Calculated properties

We ran r2SCAN+rVV10 on one Pd atom on suspended graphene with a tetravacancy of one C and its three nearest neighbours, mono-H-terminated at all 6 rim atoms (at the transition state for passing through) and found that its perpendicular distance from the mid-plane of the sheet is 0.76 Å, its Pd Bader charge is 0.30 e, its Hirshfeld-partitioned spin magnetization on Pd is 0.00 μB, its total magnetization is 0 μB, its d_min(Pd–C) is 2.12 Å and its E_def(sheet) is 0.79 eV.